Compound  Space group  System  Method  Remark  Result
pre-reactive complex for CH3C(O)OH + cyclo-(OSiH2OSiH2OSiH2) → CH3C(O)OSiH2OSiH2OSiH2OH (gas phase)  -  singlet; second reactant: a molecular model of a siloxane ring of three Si; surface modeled: silica  PW6B95-D3(BJ)//ωB97X-D3(BJ)  not checked against measurements  enthalpy at 298 K relative to the separated reactants -29.5 kJ/mol
the gas-phase dissociative ionization e⁻ + LaBr2(NH2) → LaBr(NH2)⁺ + Br + 2 e⁻  -  -  ωB97M-V//ωB97X-D3(BJ)  not checked against measurements  thermochemical threshold energy at 0 K 10.08 eV
aqueous cleavage of the As-O bond of As(OH)2-OAs(OH)2 (a cluster model of the native oxide of a III-V compound of As) by F⁻  -  3 additional explicit H₂O, etchant at 1 mol L⁻¹, associative reaction path  ωB97M-V/SMD//B3LYP-D4  this method missed its lab check; the change with temperature is unreliable  Gibbs energy barrier at 80 °C (largest rise from the reactants or any minimum reached first) 74.3 kJ/mol; log10 of the Eyring rate per bond in s⁻¹ (80 °C, 1 mol/L of etchant) 1.9
3C-SiC  F-43m  Be on Si's site, charge -1, 1 unpaired electron, no free-carrier scattering, 1e20 defects/cm³  PBEsol (partly with r2SCAN force constants) + T-matrix and Boltzmann transport  the same calculation in r2SCAN missed its lab check on dopants that give free carriers; leaves out scattering by the defect's spin or reorientation; may not be converged in the phonon mesh; from a small supercell, whose images affect the defect strongly; sensitive to a small gap between the defect's levels  lattice thermal conductivity at 300 K (with only the defect's mass change) 396 W/(m K)
nickel disilicide (NiSi2)  Fm-3m  freestanding 0.76-nm-thick (110)-oriented thin film, 4-layer slab at 300 K, current in the [1-10] direction, from site projections within atomic spheres  r²SCAN  -  share of the ballistic conductance (layer 1 from the top, Ni/Si) 29.3 %; share of the ballistic conductance (layer 2 from the top, Ni/Si) 20.7 %
the reaction HCOOH* → CHOH* + O* on Mo(110) precovered with 5.3 Cl per nm²  -  1.12 nm² cell  RPBE//rev-vdW-DF2  the barrier may be too high, as the path starts above the reactants' lowest state; the layer rearranges into a higher form than its reference, and a lower one may exist; any barrier to entering the layer is left out  energy of the transition state relative to the gas-phase reactant 0.31 eV
N diffusion along the fcc Rh Σ3[1-10](111) STGB  -  -  GGA-PBEsol  the same calculation in r2SCAN missed its lab check  activation energy including any defect formation (along [1-10]) 1.24 eV; activation energy including any defect formation (along [11-2]) 1.24 eV; activation energy in the easiest direction minus the bulk's -0.16 eV; activation energy in the easiest direction minus the bulk's, plus the segregation energy -0.16 eV
hydroxylated α-cristobalite SiO2(101) (single silanols, 4.9 OH/nm²)  -  band of the Si-O stretch of OH bonded to Si (mixed with the bend of OH bonded to Si; motion of the slab's own bonds; 4 modes per cell) at the reacting site before the step O-H* + Hf(MeCp)2Me(OMe) → O-Hf(MeCp)2(OMe)* + CH4, slab model with a cell area of 1.6 nm²  rev-vdW-DF2  -  mean length of the stretching bonds 1.644 Å
rutile TiO2 supercell (8 formula units) containing 1 oxygen vacancy and 2 Sc substituting for Ti  -  (110) film commensurately strained to a MoO2 substrate, minimum-energy configuration among those examined, Cm symmetry  r2SCAN+rVV10  not checked against measurements; for one orientation of the dopants  effective coordination number of Sc 5; largest displacement of Sc from its ideal site 0.46 Å; largest displacement of O from its ideal site 0.22 Å
Si-substituted Pca2₁ Hf0.5Zr0.5O2, 3.12% of cation sites  -  unstressed, a single quasi-random Zr16Hf15SiO64 supercell, uniform P reversal in which polar and spacer layers trade places  r2SCAN+rVV10  not checked against measurements; another path to the same state is lower  switching barrier 79.7 meV per formula unit
polar Pca2₁ phase of ZrO2 with 6.25 cat.% La and compensating vacancies on 1.56% of O sites  -  (001) film, equibiaxial strain -1%, one SQS realization, cell contents Zr30La2O63  GGA-PBEsol  not checked against measurements  lattice constant a 5.231 Å; lattice constant b 5.025 Å; lattice constant c 5.152 Å
the aqueous conversion of [SrF(OH)(H2O)6] (distorted dodecahedral, singlet) to [SrF(OH)(H2O)4] (trigonal prismatic, singlet)  -  balanced by liquid water  LC-ωPBE-D3(BJ)/SMD//B3LYP-D4 with no outer waters  not checked against measurements  standard Gibbs energy change at 25 °C 1.1 kJ/mol
LaAl4  I4/mmm  after r2SCAN structural relaxation  LAK + Boltzmann transport with a constant mean free path  the same calculation in r2SCAN missed its lab check  apparent carrier density from the size of the mean Hall coefficient at 295 K 2.13 ×10²² cm⁻³; Hall mobility at 295 K per nm of mean free path 2.15 cm²/(V s)
amorphous form of In2O3  -  In atom (bonded to 6 O; 3.93 Å from the defect) at an O vacancy holding two H (charge 0; as two H on metals; the missing O was bonded to 4 In; nearest metals In at 2.0 Å, In at 2.1 Å, In at 2.9 Å, In at 3.2 Å and In at 3.6 Å)  r²SCAN  such values missed their lab check, which had only other elements; a learned potential made the glass; the structure isn't a minimum in HSE06  quadrupole coupling C_Q of ¹¹⁵In -184 MHz; field-gradient asymmetry η 0.23
rocksalt magnesium oxide  -  N replacing O next to a missing Mg atom, most stable configuration of each charge state  r²SCAN  the supercell may bias an open shell's anisotropy; not checked against measurements  lowest principal value of the elastic dipole (positive if it expands the crystal) (charge -2, Fermi level at the valence band top) 5.7 eV; middle principal value of the elastic dipole (positive if it expands the crystal) (charge -2, Fermi level at the valence band top) 8.0 eV; highest principal value of the elastic dipole (positive if it expands the crystal) (charge -2, Fermi level at the valence band top) 8.0 eV
the Si vacancy on Si-terminated FeB-type TiSi(100)  -  ideal cut, lowest-energy termination  GGA-PBEsol  the same calculation in r2SCAN missed its lab check on pure metals' adatoms; its lowest form is 2 × Si vacancy plus Si adatom; may not be converged with the cell's size; uses lower magnetic states in which it wasn't relaxed; this ideal face wouldn't be stable in equilibrium  migration barrier (along [010]) 1.31 eV; migration barrier counted from the lowest metastable state on its path (along [010]) 1.24 eV
trimethyl(pyrrolidino)silane adsorbed on bare TiN(100)  -  coverage 0.86 per nm², intact  vdW-DF2  the same calculation in r2SCAN+rVV10 missed its lab check  adsorption energy (negative if bound) -0.76 eV
Cu2O(100) with 5.6 bridging OH per nm² (a model of copper's native oxide)  -  reaction O-H* + MoCl5 → O-MoCl4* + HCl at a full inhibitor layer of aniline (bound by aniline + OH* → C6H6N* + H2O; 4.2 per nm²), 1.43 nm² cell, gas at 10 Pa  transition-state theory on r2SCAN+rVV10  not checked against measurements; the adsorbed precursor is ionized, so this holds only at about one per cell; with estimated vibrations  log10 of the net rate per site in s⁻¹, ignoring competing reactions (250 °C) -11.9; log10 of the net rate per site in s⁻¹, ignoring competing reactions (400 °C) -9.3; log10 of the net rate per site in s⁻¹, ignoring competing reactions (550 °C) -7.5
oxygen segregated at the Cu(111)∥Ti(0001) coincidence interface  -  one solute per 0.66 nm² of interface, lattice-matched at 4:3 surface cells with a 30° twist, mismatch strain of -0.6% and -0.6% taken up by Ti  r²SCAN  not checked against measurements; an idealized interface, with no sites tried inside the Ti; the conductor would break within itself first  free-surface segregation energy from an interstitial site in bulk Cu (negative if bound) (solute on the Cu fracture surface) -1.86 eV
polar orthorhombic (Pca21) ZrO2 with Ti on 6.25% of the cation sites  -  stress-free, one quasi-random Zr30Ti2O64 cell, uniform polarization reversal with oxygen crossing the cation planes, through Pbcm  r2SCAN+rVV10  not checked against measurements  switching barrier 117.3 meV per formula unit; energy of the reversed state relative to the start, with the dopants left in place 0.1 meV per formula unit; spontaneous polarization (half the charge switched along c) 68.3 μC/cm²
Si dangling bond (backed by three O) with added F near the interface of SiO2 on Si(001) (model 4)  -  depth in a-SiO2 = 3.3 Å, relative to interface 1  HSE  one site in one model  net spin moment (charge state 0) 0.00 μB; length of the F atom's shortest bond, to Si (charge state 0) 1.574 Å; intrinsic atomic orbital (IAO) charge of the F atom (charge state 0) -0.54 e
polar Pca2₁ phase of Hf0.5Zr0.5O2 with 6.25 cat.% La and compensating vacancies on 1.56% of O sites  -  in-plane lattice fixed to the polar phase's (111) plane at 0% biaxial strain, most stable orientation of this phase, one Hf15Zr15La2O63 special quasirandom structure  r2SCAN+rVV10  -  volume per cation site 34.19 Å³; mean in-plane stress (positive if tensile) 0.2 GPa
tetragonal (P42/nmc) Hf0.5Zr0.5O2:Mg with Mg at a cation-site fraction of 3.12% and compensating V_O at an O-site fraction of 1.56%  -  in-plane lattice fixed to the polar phase's (001) plane at +1% biaxial strain, most stable orientation of this phase, one Zr16Hf15MgO63 special quasirandom structure  r2SCAN+rVV10  not checked against measurements; the tetragonal cell is distorted, and is tetragonal only on average  shortest edge of the pseudocubic cell 5.049 Å; middle edge of the pseudocubic cell 5.088 Å; longest edge of the pseudocubic cell 5.294 Å
Al(C2H5)2(acac) adsorbed on Al-terminated RuAl(100)  -  acac: acetylacetonate  r2SCAN+rVV10//rev-vdW-DF2  the same calculation in rev-vdW-DF2 missed its lab check  adsorption energy (negative if bound) -2.73 eV; formation energy (against Al(s), CH4(g), H2O(g) and H2(g)) 4.41 eV
wurtzite AlN with Hf on 18.8% of the cation sites and compensating vacancies on 6.25% of the cation sites  -  stress-free, one quasi-random Al36Hf9N48 cell  r2SCAN+rVV10  -  mean Bader charge of Al 2.50 e; mean Bader charge of Hf 2.35 e; mean Bader charge of N -2.32 e
GaN (wurtzite), Mg content 33.3% and Ta content 16.7% of cation sites  -  no applied stress, one SQS realization with cell contents Ga24Mg16Ta8N48  HSE  the same calculation in r2SCAN+rVV10 missed its lab check  optical permittivity perpendicular to c 5.18; optical permittivity along c 5.41
As_2O≡Ga• near Al2O3 on cation-terminated In0.5Ga0.5As(001)  -  0.5 Å into the In0.5Ga0.5As from interface 2, the lower cation-terminated (001) face of In0.5Ga0.5As against Al2O3, total charge 0, reaction: Ga• + HCl → Ga-Cl + H  r2SCAN+rVV10  one path at one site in one model; the dangling bond's spin starts on another atom; the released atom ends up bonded, not free; not checked against measurements  energy of the initial state relative to the neutral dangling bond alone and HCl in the gas -0.26 eV; energy of the transition state relative to the neutral dangling bond alone and HCl in the gas -0.20 eV; reaction energy from separated reactants to separated products 0.29 eV
silicon (100) surface (2×1) whose dimers each carry one hydrogen atom and one OH group, with all the groups on the same side of the row  -  surface Si atom (bonded to 3 Si, and to F of the adsorbate; 2.8 Å below the adsorbate-free surface's top heavy atom; one of 2 alike) beside reacted ClF3 (split into Cl (on Si) and 3 × F (on Si)), surface coverage 0.85 nm⁻²  r2SCAN ΔSCF on r2SCAN+rVV10 geometries  other products may be lower  core-level Si 2p3/2 binding energy (from the vacuum level of the adsorbate-free surface, calibrated to one measured line) 104.55 eV; core-level Si 2p3/2 binding-energy shift (relative to the substrate's own line) 0.98 eV; initial-state part of the Si 2p3/2 shift (relative to the substrate's own line) 0.59 eV; final-state (screening) part of the Si 2p3/2 shift (relative to the substrate's own line) 0.39 eV
GaN (wurtzite), Be content 12.5% and Ti content 12.5% of cation sites  -  no applied stress, one SQS realization with cell contents Ga36Be6Ti6N48  HSE  the same calculation in r2SCAN+rVV10 missed its lab check  optical permittivity perpendicular to c 5.43; optical permittivity along c 5.64
amorphous WO3 with 4.1 OH per nm² (a model of tungsten's native oxide)  -  reaction [C2H3O2]* + HfCl4 → Cl* + [C2H3O2]HfCl3 at a full inhibitor layer of acetic acid (bound by AcOH + OH* → C2H3O2* + H2O; 3.4 per nm²), 1.46 nm² cell  HSE06-D3(BJ)//r2SCAN+rVV10  not checked against measurements; an unconfirmed saddle; one patch of a glass that a learned potential made  transition-state energy (relative to the separated reactants) 0.69 eV; activation barrier (from the adsorbed state) 2.15 eV
nitrogen-on-oxygen substitutional defect in amorphous indium-gallium-zinc oxide (In:Ga:Zn molar ratio of 4:2:3)  -  O site originally coordinated by Zn (1.94 Å) and three In (2.12, 2.24 and 2.28 Å)  r²SCAN  a learned potential made the glass; not checked against measurements, and a related check on crystals missed; a single hole may be bound too weakly; one site in one model  transition level below conduction band (+1/0) 0.65 eV; transition level below conduction band (0/-1) 0.63 eV; transition level above valence band (+1/0) 0.37 eV; transition level above valence band (0/-1) 0.40 eV
clean C54-TiSi2(001) surface  -  tetrakis(tert-butoxo)hafnium adsorbed, 1.57 nm² periodic slab model  optB88-vdW//r2SCAN+rVV10  not checked against measurements; the slab has a lower form  molecular adsorption energy (negative if bound) -3.53 eV